DFT results

r2SCAN meta-GGA gives V(Ti)⁰ in tetragonal Ti2Rh9Cu intermetallic in No. 123 (48-atom host supercell) an average outward breathing displacement of the defect's nearest neighbours of -0.032 Å and a maximum change in position of a host atom of 0.071 Å.